Neptunium-237 Mössbauer spectra of NpRb$_{2}$Br$_{2}$Cl$_{4}$ in I4/mmm was studied in r2SCAN meta-GGA, where its isomer shift against NpAl2 (Np) equals -5 mm/s.
NH4NiMoSe4 in P1 was studied in r2SCAN+rVV10, where its largest spin moment within a sphere equals 0.68 μB.
IrPSe in Pbca was studied in r2SCAN meta-GGA, where its nearest neighbours (Ir–P) equals 2.32 Å and its nearest neighbours (P–Se) equals 2.34 Å.
Sc5Zn4Ga in P4/mmm was studied in r2SCAN meta-GGA, where its shear modulus equals 50.5 GPa, its Young's modulus equals 126 GPa, its Poisson ratio equals 0.25, its density equals 4.99 g/cm³, its hydrostatic bulk modulus equals 83.3 GPa and its universal anisotropy index equals 1.5.
Within r2SCAN meta-GGA, Al$_{6}$Zn$_{2}$Ni in P$\bar{6}$2m is found to have a quadrupole coupling size (Zn) of 14.1 MHz and a highest NQR line (Zn) of 4.22 MHz.
Within r2SCAN meta-GGA, Sc2SbS in R-3m is found to have a plasma frequency of 3.87 eV, a rms Fermi velocity of 5.08 ×10⁵ m/s, a resistivity times mean free path of 17.2 ×10⁻¹⁶ Ω m², a lowest plasma frequency of 3.04 eV, a highest plasma frequency of 4.23 eV and a resistivity times mean free path along best axis of 14.6 ×10⁻¹⁶ Ω m².
Nb$_{2}$TaIn$_{2}$S$_{6}$ in R32 was studied in r2SCAN+rVV10, where its states at the Fermi level per eV per atom of its element (In 5s) equals 0.033, its states at the Fermi level per eV per atom of its element (In 5p) equals 0.051, its states at the Fermi level per eV per atom of its element (Ta 5d) equals 0.63, its states at the Fermi level per eV per atom of its element (Nb 4d) equals 0.76 and its states at the Fermi level per eV per atom of its element (S 3p) equals 0.073.
Al$_{8}$Fe$_{4}$Sm in I4/mmm was studied in r2SCAN meta-GGA, where its net moment without 4f moments equals 7.22 μB per formula unit, its magnetisation without 4f moments equals 0.44 T and its spin polarisation at Fermi level percent without 4f moments equals -43.
InBO$_{2}$ in P4$_{1}$ was studied in r2SCAN shifted to the HSE06 gap, where its refractive index at long wavelengths equals 2.27, its electronic permittivity equals 5.16, its refractive index at 589 nm equals 2.64, its birefringence at long wavelengths equals 0.290, its birefringence at 589 nm equals 0.617 and its onset of direct absorption at 1 per μm equals 2.14 eV.
Bi$_{5}$PdBa$_{8}$ in I$\bar{4}$ was studied in r2SCAN+rVV10, where its shear modulus equals 12.7 GPa, its Young's modulus equals 32.9 GPa, its Poisson ratio equals 0.30, its density equals 6.49 g/cm³, its hydrostatic bulk modulus equals 27.2 GPa and its universal anisotropy index equals 1.0.
Within r2SCAN meta-GGA, Ga$_{3}$ZnAg$_{4}$Ba$_{2}$ in P$\bar{4}$m2 is found to have an electrons per atom (filled shells, Ba 5p) of 6.0, a band centre from the Fermi level (filled shells, Ba 5p) of -13.70 eV, an electrons per atom (filled shells, Ag 4d) of 9.8, a band centre from the Fermi level (filled shells, Ag 4d) of -5.12 eV, an electrons per atom (filled shells, Zn 3d) of 10 and a band centre from the Fermi level (filled shells, Zn 3d) of -7.54 eV.
SrCu3Pd4O12 in Im-3 was studied in r2SCAN meta-GGA, where its computed band gap equals 0.0 eV.
Within r2SCAN meta-GGA, Ir$_{2}$BaAs$_{2}$ in C2/c is found to have an interband ε2 (0.5 eV) of 28, an interband ε2 (0.75 eV) of 22, an interband ε2 (1 eV) of 20, an interband ε2 (1.25 eV) of 21, an interband ε2 (1.5 eV) of 20 and an interband ε2 (2 eV) of 13.
Within r2SCAN+U, CrGaSbO$_{6}$ in P4$_{2}$nm is found to have a bulk over shear modulus of 2.35, a longitudinal sound speed of 7.70 km/s, a transverse sound speed of 4.01 km/s, a mean sound speed of 4.49 km/s, a Debye temperature of 614 K and a minimum lattice thermal conductivity of 1.8 W/(m K).
Within r2SCAN meta-GGA, Sn$_{3}$Cu$_{2}$Ca$_{3}$ in Cmcm is found to have a mean interband ε2 from 800 to 2500 nm of 17.
C$_{9}$H$_{5}$N in P$\bar{1}$ was studied in r2SCAN+rVV10, where its mean Bader basin volume (C) equals 12.2 Å³, its mean Bader basin volume (H) equals 6.1 Å³ and its mean Bader basin volume (N) equals 15.7 Å³.
Within r2SCAN meta-GGA, Fe2Ni5Ir in Pbam is found to have a sizes of spin moments (with spin-orbit coupling, Fe) of 3.19 μB, a sizes of spin moments (with spin-orbit coupling, Ni) of 0.82 μB, a sizes of spin moments (with spin-orbit coupling, Ir) of 0.60 μB and a net spin moment (with spin-orbit coupling) of 10.54 μB per formula unit.
Within r2SCAN meta-GGA, Au$_{3}$V$_{12}$Ge in Pmmm is found to have an electrons per atom (filled shells, V 3d) of 4.0, a band centre from the Fermi level (filled shells, V 3d) of -1.52 eV, an electrons per atom (filled shells, Au 5d) of 9.4, a band centre from the Fermi level (filled shells, Au 5d) of -5.96 eV, an electrons per atom (filled shells, Ge 4s) of 1.4 and a band centre from the Fermi level (filled shells, Ge 4s) of -9.68 eV.
Cd$_{4}$Sr$_{2}$Ba in Immm was studied in r2SCAN meta-GGA, where its volume equals 35 Å³ per atom.
CaGeF in R$\bar{3}$m was studied in r2SCAN meta-GGA, where its quadrupole coupling size (Ge) equals 29.5 MHz, its highest NQR line (Ge) equals 4.92 MHz, its field gradient Vzz (F) equals -0.81 ×10²¹ V/m² and its field gradient's asymmetry (F) equals 0.00.
Within r2SCAN+rVV10, C$_{14}$H$_{11}$BrO$_{2}$S in P2$_{1}$ is found to have a mean electron mass of 17.00 electron masses.
Al$_{3}$IrSc$_{6}$ in P2$_{1}$/m was studied in r2SCAN meta-GGA, where its volume equals 20 Å³ per atom.
C$_{7}$H$_{7}$NO$_{2}$S in P2$_{1}$/c was studied in r2SCAN+rVV10, where its energy above hull equals 399 meV/atom, its cohesive energy equals 4.71 eV/atom and its density equals 1.58 g/cm³.
Al$_{4}$Pt$_{3}$PdBa$_{2}$ in P$\bar{4}$m2 was studied in r2SCAN meta-GGA, where its interband ε2 (3 eV) equals 4.5 and its interband ε2 (5 eV) equals 5.2.